First-principles data

tetragonal LaCrCl<sub>2</sub>F<sub>4</sub> (space group No. 139) by PBEsol+U (remark: doubtful) → directionally averaged hole effective mass (harmonic mean) 3.637 m_e
tetragonal TiTa<sub>4</sub>Mn<sub>5</sub> (110) (space group No. 123), 8.5 Å slab by r²SCAN (remark: doubtful) → workfunction 4.76 eV
UOS (space group P4/nmm), P substituting for S, 1 in 8 by optPBE-vdW (remark: doubtful: it includes the strain energy of another functional's geometry) → substitutional energy 1.76 eV
monoclinic NiNbO<sub>4</sub> (001) (space group No. 12), 12.2 Å slab by HSE06 → calculated E<sub>gap</sub> 0.00 eV
3R-GaSe, Re on the Se site (site 2 of 2), 1-in-14 replacement by r2SCAN+rVV10 → a-axis length 3.757 angstrom, c 22.83 angstrom, mean dopant–neighbour distance over the 3 closest atoms 2.568 angstrom, volume change per atom -5.189 %
chalcopyrite ZnSnAs2 (space group I-42d), Mg substituting for Zn, 1 in 8 by HSE06 → substitutional energy -0.43 eV
η-Fe<sub>5</sub>Si<sub>3</sub>, Mo on the Fe site (15-fold site), 1-in-20 replacement by r²SCAN (remark: doubtful: the cells may differ in a second way, such as a distortion that only some of them made, so their differences needn't come from the stated change) → mean density of states in a window of roughly ±0.4 eV centred on E<sub>F</sub> 0.549 states/eV per atom, spin polarization near the Fermi level -46.78 %, total magnetic moment per cell 38.04 μB, highest spin moment of any atom 2.900 μB
Si (311), H-passivated thin film, t = 6.6 Å by PBEsol → calculated E<sub>gap</sub> 1.66 eV; vs measured: bulk Si (Fd-3m): band gap 1.11 eV (300 K)
Sc5Ir4In (space group P4/mmm), (110) surface, 8.8 Å film by LAK → workfunction 3.96 eV
orthorhombic MgZrN<sub>2</sub> (001) (space group No. 62), 11.1 Å slab by LDA (remark: doubtful: it includes the strain energy of another functional's geometry) → surface energy σ 1.68 J/m2
MgYAuCu (space group F-43m) by HSE06 (remark: doubtful: it includes the strain energy of another functional's geometry) → heat of formation -0.51 eV per atom
tetragonal AgAl (100) (space group No. 129), 8.6 Å slab by r2SCAN+D3(BJ)+SOC → mean density of states in a window of roughly ±0.2 eV centred on E<sub>F</sub> 0.364 states/eV per atom